Simulation summary

1. Ca3AgHClF3 (Imm2): r2SCAN ρ 3.37 g/cm³, decomposition energy (negative if stable) 121 meV per atom, cohesive energy (E_coh) 4.34 eV atom⁻¹
2. ReRuB4 (P-6m2): r2SCAN ρ 10.19 g/cm³, decomposition energy (negative if stable) -6 meV per atom, density of states at the Fermi energy 0.17 per eV per atom
3. ZnSiF6 (R-3): r2SCAN ρ 3.90 g/cm³, decomposition energy (negative if stable) -31 meV per atom, cohesive energy (E_coh) 4.54 eV atom⁻¹
4. RbTlVO3 (P21/m): r²SCAN+U ρ 5.33 g/cm³, decomposition energy (negative if stable) 85 meV per atom
5. BiSc2O2 (I4/mmm): r2SCAN ρ 6.42 g/cm³, decomposition energy (negative if stable) 22 meV per atom, cohesive energy (E_coh) 5.98 eV atom⁻¹, density of states at the Fermi energy 0.11 per eV per atom
6. Ca2YSi5 (Amm2): r²SCAN+rVV10 ρ 3.05 g/cm³, decomposition energy (negative if stable) 36 meV per atom, cohesive energy (E_coh) 4.65 eV atom⁻¹, density of states at the Fermi energy 0.27 per eV per atom
7. ZnSc8Hf6N15 (R3m): r2SCAN ρ 8.19 g/cm³, decomposition energy (negative if stable) 32 meV per atom, cohesive energy (E_coh) 6.79 eV atom⁻¹, density of states at the Fermi energy 0.18 per eV per atom
8. Li4MoO5 (P-1): r²SCAN+U ρ 3.85 g/cm³, decomposition energy (negative if stable) 11 meV per atom
9. ScAs (P6_3/mmc): r2SCAN ρ 4.71 g/cm³, cohesive energy (E_coh) 4.96 eV atom⁻¹, density of states at the Fermi energy 0.117 per eV per atom [measured: ScAs (Fm-3m): cohesive energy 227 kcal/mol (six-coordinate structure)]
10. Rb6PtGe2O2S6 (P-1): rev-vdW-DF2 ρ 3.99 g/cm³, decomposition energy (negative if stable) 27 meV per atom
11. Li2Ru12Rh3Pd3 (P-6m2): r2SCAN ρ 11.31 g/cm³, decomposition energy (negative if stable) 25 meV per atom, cohesive energy (E_coh) 5.44 eV atom⁻¹, density of states at the Fermi energy 0.74 per eV per atom
12. Cs2Hg2CdTe3S (C2/m): r2SCAN ρ 5.82 g/cm³, decomposition energy (negative if stable) 20 meV per atom, cohesive energy (E_coh) 2.20 eV atom⁻¹